First-principles data

## MnP-type RhSi(010) carrying a lone N adsorbate in every surface cell, in-plane cell area 142 Å²
LAK + Boltzmann transport results
remark: the same calculation in r2SCAN missed its lab check on pure metals
diffusivity of surface scattering, 1 - p (0 if perfectly specular): 0.840
excess resistivity × film thickness per surface, thick-film limit, mean over current directions: 170.22 μΩ cm nm
dρ/d(1/t) per surface in the thick-film limit, J ∥ [100]: 290.44 μΩ cm nm
dρ/d(1/t) per surface in the thick-film limit, J ∥ [001]: 50.25 μΩ cm nm
defect cross-section for diffuse scattering: 20.0 Å²
increase in ρt over the clean surface, normalized to 1 defect per nm²: 40.56 μΩ cm nm